Simulation summary

When the etch step *Sr + *OH + HCl(g) → *Sr-Cl + H2O(g) (HCl turning OH into H2O, with its Cl going to Sr; once the site has reacted with 1 HCl) on clean SrO-terminated (001) surface of tetragonal SrTiO3 (lateral cell area of 1.21 nm²) is calculated with rev-vdW-DF2//r2SCAN+rVV10 (remark: not checked against measurements; a barrierless path may exist; a higher saddle may lie on the way; the saddle covers only a later part of the step), the ΔE‡ relative to the adsorbed state is 0.27 eV, the energy of the TS referenced to the separated reactants is -0.40 eV and the effective barrier including desorption, defined as the largest rise from any state to a later state is 0.98 eV.
When a C atom (in C16H41N4Nb; bonded to N and 3 C) of reacted Nb(NtBu)(NEt2)3 (turned into C16H41N4Nb (with H2 from the slab, on O)) on SiO2(101) (α-cristobalite, single SiOH: 4.9 nm⁻²) (adsorbate coverage of 0.61 per nm²) is calculated with r2SCAN ΔSCF on r2SCAN+rVV10 geometries (remark: its lab check passed, but had no case like this; other products may be lower), the binding energy E_b of the carbon 1s level with respect to the vacuum level of the surface without adsorbates (calibrated to one measured line) is 291.60 eV.
We ran ωB97X-D3(BJ) on an intermediate (IM) formed from MoO2Br2 and SiH2 en route to the insertion product MoO2(SiH2Br)Br in the gas phase (singlet state, old and new bonds both present) and found that its Mo–Br separation for the bond that undergoes scission in the reaction is 2.75 Å, its Mayer bond order of the Mo–Br bond broken in the reaction is 0.46, its molybdenum–silicon distance for the bond that the reaction forms is 2.50 Å, its Mayer bond order for the molybdenum–silicon bond established in the course of the reaction is 0.84, its silicon–bromine distance for the bond that the reaction forms is 2.28 Å and its Mayer bond order for the silicon–bromine bond established in the course of the reaction is 0.91.
When the gas-phase reaction SiH3(OtBu) → SiH2(OtBu) + H is calculated with ωB97M-V//PBE0-D3(BJ) in PySCF, the BDE_298 is 388.5 kJ mol⁻¹.
We ran DFT (PBEsol) on a rutile TiO2/HfO2 (001) superlattice (3 and 1 cation planes in turn, stress-free, space group Imma, the ideal rutile cell's axes a ≤ b) (remark: not checked against measurements) and found that its unit cell parameter a is 4.664 Å, its unit-cell dimension b is 4.664 Å, its cell length c is 3.020 Å, its V_f.u. is 32.83 Å3 and its maximum deviation from 90° of the angles between lattice vectors is 1.2 deg.
We ran LDA on r2SCAN geometries on [010](101) slip in NiGe [Pnma] (glide-plane interlayer distance 1.47 Å, b the shortest and c the longest cell axis) (remark: not checked against measurements) and found that its unstable stacking-fault energy, relaxed only along the normal is 1365 mJ/m².
We ran ωB97M-V/SMD//B3LYP-D4 on the Ge–Si bond-breaking step for Ge(OSiH3)(SiH3)2-SiH3 + HF2⁻ in aqueous solution (cluster model of the SiGe underlying the native oxide) (explicit solvation by 3 further H2O, 1 mol dm⁻³ etchant, direct mechanism involving no adduct, as an alternative to the lowest route found) (remark: this method missed its lab check; ωB97M-V's barriers for Ge and SiGe are far above those from measured etch rates) and found that its Δ‡G at 25 °C (greatest increase from the reactants or any preceding local minimum) is 152.4 kJ mol⁻¹.
When wurtzite ZnO with Be on 8.33% of the cation sites ((0001) film at +2% biaxial strain, one quasi-random Zn44Be4O48 cell, single domain) is calculated with DFT (PBEsol) (remark: not checked against measurements), the elastic stiffness C11 is 203 GPa, the elastic stiffness C12 is 111 GPa, the elastic stiffness C13 is 102 GPa, the elastic stiffness C33 is 191 GPa and the elastic stiffness C44 is 44 GPa.
Experimentally, TiO2 (phase not stated) has a defect level below the conduction band of 0.05 eV (for Nb, donor, approximate ionization energy) and a defect level below the conduction band of 0.2 eV (for Nb, donor, impurity ionisation energy). When Nb_{Ti} in anatase (TiO2) is calculated with HSE06 + a hydrogenic model with r2SCAN's band mass (remark: less sure for a partly filled d or f shell; the host's gap is unsure; this method missed its lab check), the (0/+) donor level above the valence band is 3.68 eV and the (0/+) donor level below the conduction band is 0.00 eV.
We ran HSE06 hybrid DFT on V_O with added S near the a-Al2O3/a-InGaZnO4 interface (2.0 Å from interface 1 on the amorphous Al2O3 side) (remark: one site in one model; shallow levels aren't counted) and found that its q(E_F = E_VBM), a-InGaZnO4 is 2 e and its stable charge state with the Fermi level at the conduction band minimum of a-InGaZnO4 is 0.00 e.
When a C atom (in C8H13Pt; bonded to H and 2 C, and to 2 W of the surface; one of 2 alike) of reacted Pt(MeCp)Me3 (split into C8H13Pt (on W) and CH3 (on W)) on clean W(110) (adsorbate coverage of 0.88 per nm²) is calculated with r2SCAN+rVV10 (remark: other products may be lower), the C-H bond distance is 1.14 Å, the length of the shortest carbon–carbon bond is 1.49 Å, the largest bonded C–C distance is 1.50 Å, the closest C–W contact distance to the surface is 2.22 Å, the length of the longest bond from carbon to surface tungsten is 2.41 Å and the Δz above the uppermost heavy atom of the adsorbate-free surface is 2.0 Å.
When the gas-phase dissociative ionization e⁻ + RuBr → Ru⁺ + Br + 2 e⁻ is calculated with ωB97M-V//ωB97X-D3(BJ) (remark: not checked against measurements; includes a large, rough spin-orbit shift; an atom's spin-orbit lowering may be too small), the thermodynamic energy threshold E_thr at 0 K is 10.27 eV.
We ran B2GP-PLYP-D3(BJ)//ωB97X-D3(BJ) on the gas-phase dissociative ionization e⁻ + YCl2(NEtMe) → YCl(NEtMe) + Cl⁺ + 2 e⁻ (remark: not checked against measurements) and found that its thermodynamic energy threshold E_thr at 0 K is 18.25 eV.
When Sn on Zn's site near the interface of amorphous Al2O3 on amorphous InGaZn4O7 (0.3 Å into the amorphous InGaZn4O7 from interface 1) is calculated with HSE06 hybrid DFT (remark: one site in one model; shallow levels aren't counted), the stable charge state across the a-InGaZn4O7 band gap is 2 e.
When a Si atom (bonded to 1 O at 1.64 Å and 3 C at 1.88 to 1.89 Å; 2.2 Å from the defect's centre; 0.3 Å into the 4H-SiC from the interface at the C face (000-1) of 4H-SiC) at interstitial C (charge 0; 2.4 Å into the 4H-SiC from the interface at the C face (000-1) of 4H-SiC) in a stack of SiO2 on the polar faces of 4H-SiC is calculated with PBEsol ΔSCF on HSE06 geometries (remark: atoms' shifts narrowly missed their lab check; one small model of the interface; the frozen core made Si's shifts 12% too large in test molecules), the XPS binding-energy shift of Si 2p from the same atom's defect-free value is 0.71 eV, the Si 2p initial-state shift referenced to the same atom without the defect is 0.58 eV and the ΔE_B^final(Si 2p), screening term only, vs. the same atom without the defect is 0.13 eV.
We ran HISS on the molecular N2 interstitial defect in amorphous InGaO (In/Ga = 3/1) (Fermi level at the bottom of the conduction band, with N2 gas as the reference state) (remark: a learned potential made the glass; not checked against measurements; without dispersion) and found that its std. dev. of E_form over sites bordering voids at charge 0 is 0.24 eV.
When the reaction N-H* + ZrCl4 → N-ZrCl3* + HCl on a-Si3N4 with an areal density of 4.3 per nm² for NH2 and 4.3 per nm² for NH (1.16 nm² periodic slab, gas held at 10 Pa) is calculated with transition-state theory on ωB97M-V//r2SCAN+rVV10 (remark: r2SCAN+rVV10 missed its lab check on sticking probabilities; an unconfirmed saddle; its edge-sharing tetrahedra may be unusually reactive; one patch of a glass that a learned potential made; the slab has a lower form; with estimated vibrations), the Arrhenius activation energy at 250 °C, relative to the adsorbed state is 1.28 eV, the log10 k_fwd (k_fwd in s⁻¹, adsorbed reactant) at 250 °C is 0.3, the log10 of the backward rate constant (s⁻¹) at 250 °C is 10.3 and the log10 of the fraction of impinging molecules that react at 250 °C is 0.0.
We ran DD-PBE0 on O at an interstitial site in amorphous In-Ga-Zn oxide (In:Ga:Zn = 2:3:1 at. ratio) (site geometry at q = 0: peroxide, O(1)–In 2.16, 2.26 Å, O(2)–In 2.16, 2.24 Å, E_F = E_C, ½O2 reference) (remark: a learned potential made the glass; not checked against measurements, and a related check on crystals missed; one site in one model) and found that its defect formation energy E^f[X^q] for q = 0 is 1.08 eV and its defect formation energy E^f[X^q] for q = -2 is -2.55 eV.
We ran RPBE//rev-vdW-DF2 on adsorbed Ta(NH2)F2 on ε-TaN(10-11) (N termination) (remark: the same calculation in rev-vdW-DF2 missed its lab check) and found that its formation energy relative to Ta(s), HF(g), NH3(g) and H2(g) is -4.29 eV.
We ran BEEF-vdW on rev-vdW-DF2 geometries on an ordered monolayer of the thiol C11H24S (R-SH → RS* + H*, R = undecyl, H* on a surface anion) on clean monoclinic HfO2(001) (3.79 molecules/nm², 1 per cell) (remark: not checked against measurements) and found that its energy of reaction per attached molecule starting from the unfunctionalised substrate and the gas (negative if downhill) is -1.60 eV.
When the gas-phase reaction Rh(Me-amd)(CO)2 → Rh(Me-amd)(CO) + CO (Me-amd: N,N'-dimethylacetamidinate) is calculated with PBE0-D3(BJ) (remark: not checked against measurements), the enthalpy of reaction at 298 K is 225.5 kJ mol⁻¹ and the ΔS_reaction (T = 298 K, P = 1 bar) is 157 J/(mol K).
When the reaction Si-O + H2 → Si-H + H-O of one molecule with one Si-O bond in amorphous carbon-doped silicon oxide (SiCOH) with a methyl/Si molar ratio of two thirds (represented by Si27C18O45H54) (reaction product for one scissile bond of 1.64 Å, chosen for a low-energy TS, Si under attack linked to 3 O and 1 C, leaving-group O linked to 2 Si at 127° to that bond) is calculated with r2SCAN+rVV10 (remark: the glass is a bond-switching model), the distance of the departing oxygen atom from the attacked silicon atom is 3.66 Å, the Si–H attack distance (target atom to the attacking atom of the molecule) is 1.48 Å, the d(H_attacking–H_transferred) is 2.08 Å and the distance of the transferred hydrogen atom from the leaving oxygen atom is 0.96 Å.
When the dipolar dissociation (DD) channel e⁻ + AlCl(NCO) → Cl⁻ + [Al(NCO)]⁺ + e⁻ (gas phase) is calculated with CCSD(T)//ωB97X-D3(BJ) (remark: not checked against measurements), the thermodynamic energy threshold E_thr at 0 K is 8.63 eV.
We ran DD-PBE0 on HSE06 geometries on a vacancy of Al in theta-Al2O3 [C2/m] (charge -2, spin 1/2, on the Al site with 4 O at a mean 1.77 Å, about Cs symmetry, nucleus: Al with 4 O at 1.75 to 1.77 Å, 4.31 Å from the atom with the most spin, mean of 2 alike) (remark: the isotropic part lacks core polarization) and found that its isotropic ²⁷Al HFCC is 0.69 MHz and its axial part b of the aluminum-27 hyperfine interaction (A∥ = A_iso + 2b) is 0.34 MHz.